{"compound": "Al4GaP2As3", "space_group": "Cm, monoclinic", "method": "HSE06", "remark": "doubtful: it includes the strain energy of another functional's geometry", "energy of mixing from Al5P2As3 and Ga5P2As3 in the Imm2 structure [meV/atom]": -0.044}